Calculated properties

## amorphous In-Ga-Zn oxide (In:Ga:Zn = 2:1:1), In atom (bonded to 5 O; 3.88 Å from the defect) (the lower in coupling of 2 such) at an O vacancy holding one H (charge +1; as H on metal; the missing O was bonded to 1 In, 1 Ga and 2 Zn; nearest metals In at 1.9 Å, Zn at 2.0 Å, Zn at 2.1 Å, Ga at 2.2 Å and Ga at 3.6 Å)
r²SCAN results
remark: such values missed their lab check, which had only other elements; a learned potential made the glass
quadrupole coupling C_Q of ¹¹⁵In: -283 MHz
field-gradient asymmetry η: 0.59